First-principles data

LuWN₃ (lutetium tungsten nitride) in #15 was studied in DFT (r2SCAN), where its formation energy per atom equals -1.16 eV atom⁻¹.